{"compound": "Sc3Cu4Sn2", "space_group": "P31m", "system": "Zn substitutional on Cu (Zn_Cu) (9-fold site), 1-in-12 replacement", "method": "r2SCAN meta-GGA", "unit-cell parameter a [angstrom]": 6.677, "lattice parameter c [angstrom]": 4.167, "⟨dNN⟩ (dopant site, 9-fold coordination) [angstrom]": 2.625, "relative change in mean atomic volume [%]": 0.431}
{"compound": "Ba2TiS3Se", "space_group": "Immm", "system": "(010) surface, 7.3 Å film", "method": "HSE06 hybrid DFT", "calculated minimum vertical band gap [eV]": 0.970}
{"compound": "SrCaAg4Ge2S8", "space_group": "P222", "method": "HSEsol", "photon energy at which the absorption coefficient reaches 10 μm⁻¹ [eV]": 3.197, "optical reflectivity at a wavelength of 589 nm [%]": 20.63, "index of refraction at 589 nm": 2.664, "k (589 nm)": 0.013, "index of refraction at 193 nm": 2.432, "k (193 nm)": 1.520}
{"compound": "InGa3Se3S", "space_group": "R3m", "system": "Al substitutional on Ga (Al_Ga) (next to 1 Ga and 3 S), 1-in-12 replacement", "method": "r²SCAN+D3(BJ)", "calculated widest gap in the density of states around EF [eV]": 1.319, "calculated occupied-unoccupied gap [eV]": 1.319}
{"compound": "Sc3Cu4Ge4", "space_group": "Immm", "system": "Li substitutional on Cu (Li_Cu), 12.5% Li doping", "method": "HSE06 hybrid DFT", "electronic density of states near the Fermi level (within about 0.4 eV) [states/eV per atom]": 0.187}
{"compound": "Cu2InFeSe4", "space_group": "I-42m", "method": "HSE06 hybrid DFT", "maximum atom-resolved spin moment [μ_B]": 3.871}
{"compound": "L12 NbRh3 (311) surface", "system": "5.8 Å thick", "method": "DFT (PBEsol)", "electronic density of states near the Fermi level (within about 0.2 eV) [states/eV per atom]": 1.110}
{"compound": "Sr2AuBiO6", "space_group": "C2/m", "method": "r²SCAN+rVV10", "calculated widest gap in the density of states around EF [eV]": 1.920, "calculated occupied-unoccupied gap [eV]": 1.920}
{"compound": "Ga3B3NAs5", "space_group": "P2", "system": "neutral N interstitial, 24-atom cell, from the pure elements", "method": "DFT-LDA", "remark": "doubtful: it includes the strain energy of another functional's geometry", "ΔEf [eV]": -0.37}
{"compound": "Cd3ZnS2Te2 (11-20) surface", "space_group": "P3m1", "system": "4.3 Å thick", "method": "PBEsol+D3(BJ)", "remark": "doubtful: it includes the strain energy of another functional's geometry", "γ_surf [J/m²]": 0.51}
{"compound": "MgMnSe2O8", "space_group": "I-4m2", "system": "neutral O vacancy (site 2 of 2), 36-atom cell", "method": "PBEsol+DMFT", "largest long-lived d-shell local moment in the paramagnetic state [μ_B]": 4.847, "largest unscreened (instantaneous) d-shell local moment [μ_B]": 4.863}
{"compound": "Rb2Li2ThO4", "space_group": "C2/m", "system": "Ta substitutional on Th (Ta_Th), 25% Ta doping", "method": "DFT (PBEsol)", "remark": "doubtful: the moment doesn't fit the electron count, so bands are partly filled on this k-mesh", "calculated widest gap in the density of states around EF [eV]": 3.238, "calculated occupied-unoccupied gap [eV]": 0.000}
{"compound": "ordered Rb2S0.5Se0.5", "space_group": "P4/mmm", "method": "HSE06 hybrid DFT", "calculated E_gap [eV]": 2.76}
{"compound": "Ba2TiNbO6", "space_group": "P4/mmm", "system": "neutral O vacancy (next to 1 Nb and 1 Ti), 30-atom cell, from the pure elements", "method": "r2SCAN meta-GGA", "ΔEf [eV]": 6.70}
{"compound": "In3GaScAlP6", "space_group": "C2", "method": "PET-OMAD-S (machine-learned potential)", "volume [Å3/atom]": 23.6}
{"compound": "Au3CuIn2Sn6", "space_group": "P-3m1", "system": "(10-10) surface, 11.4 Å film", "method": "HISS", "WF [eV]": 4.33}